formula; system; functional; remark; result
Si(111) surface with each topmost Si atom capped by one OH; "Cl atom (in Cl3Zr; bonded to Zr; one of 3 alike) of reacted ZrCl4 (split into Cl3Zr (on O) and Cl (with no bond to the surface)), coverage 0.87 per nm²"; HSE06 ΔSCF on r2SCAN+rVV10 geometries; "not checked against measurements; an idealized termination; other products may be lower"; Cl 2p3/2 binding energy shift relative to Cl bonded to Zr in gas-phase ZrCl4 -2.87 eV
hydroxylated monoclinic HfO2(001), with 7.6 bridging OH per nm²; "Cl atom (in Cl4Ta; bonded to Ta; accepting an H bond from O) of the adsorbed product of the step O-H* + TaCl5 → O-TaCl4* + HCl, coverage 0.95 per nm²"; HSE06 ΔSCF on r2SCAN+rVV10 geometries; "not checked against measurements; the product may have lower forms"; Cl 2p3/2 binding energy shift with respect to the mean Cl bonded to Ta in the free TaCl5 molecule (5 atoms) -2.73 eV
clean InP(110); "Cl atom (in Cl3Si; bonded to Si; one of 3 alike) of reacted SiCl4 (split into Cl3Si (on P) and Cl (on In)), coverage 0.68 per nm²"; r2SCAN ΔSCF on r2SCAN+rVV10 geometries; "not checked against measurements; other products may be lower"; "Cl 2p3/2 binding energy shift relative to Cl bonded to Si in gas-phase SiCl4 -1.62 eV; Cl 2p3/2 binding-energy shift excluding final-state relaxation, relative to Cl bound to Si in gaseous SiCl4 0.31 eV; final-state contribution to the Cl 2p3/2 core-level shift relative to Cl bonded to Si in gas-phase SiCl4 -1.93 eV"
p(2×2) asymmetric-dimer phase of clean Si0.5Ge0.5(100); "Cl atom (in BCl2; bonded to B; one of 2 alike) of reacted BCl3 (split into BCl2 (on Ge) and Cl (on Si)), coverage 0.82 per nm²"; HSE06 ΔSCF on r2SCAN+rVV10 geometries; "not checked against measurements; one random arrangement of the alloy; other products may be lower"; Cl 2p3/2 binding energy shift relative to Cl bonded to B in gas-phase BCl3 -1.88 eV
fluorinated ZnO(10-10) surface of wurtzite, 11.9 F per nm²; Cl atom (bonded to 2 Zn of the surface) of reacted TaCl5 (split into Cl4Ta (on F, O and Zn) and Cl (on Zn)), coverage 0.75 per nm²; PBEsol ΔSCF on r2SCAN+rVV10 geometries; "not checked against measurements; the surface is metastable, as it has a lower form; other products may be lower"; Cl 2p3/2 binding energy shift with respect to the mean Cl bonded to Ta in the free TaCl5 molecule (5 atoms) -0.59 eV
pristine Co(0001); "Cl atom (in AlCl2; bonded to Al) of the adsorbed product of the step AlCl3 → AlCl2* + Cl*, coverage 1.19 per nm²"; RPBE ΔSCF on r2SCAN+rVV10 geometries; "not checked against measurements; the product may have lower forms"; Cl 2p3/2 binding energy shift relative to Cl bonded to Al in gas-phase AlCl3 (work function of the adsorbate-free surface added) -2.62 eV
(OH + H)/Ge(100)-(2×1) (one pair per dimer, all OH on one side of the row); "Cl atom (in ClH2Si; bonded to Si; accepting an H bond from O) of the adsorbed product of the step O-H* + SiH2Cl2 → O-SiH2Cl* + HCl, coverage 0.78 per nm²"; PBEsol ΔSCF on r2SCAN+rVV10 geometries; "not checked against measurements; the product may have lower forms"; Cl 2p3/2 binding energy shift relative to Cl bonded to Si in gas-phase SiH2Cl2 -1.92 eV
hydroxylated monoclinic ZrO2(001) surface (7.5 bridging OH/nm²); "Cl atom (in AlCl2; bonded to Al, and to Zr of the surface; accepting an H bond from O) of the adsorbed product of the step O-H* + AlCl3 → O-AlCl2* + HCl, coverage 0.93 per nm²"; PBEsol ΔSCF on r2SCAN+rVV10 geometries; "not checked against measurements; the product may have lower forms"; Cl 2p3/2 binding energy shift relative to Cl bonded to Al in gas-phase AlCl3 -2.85 eV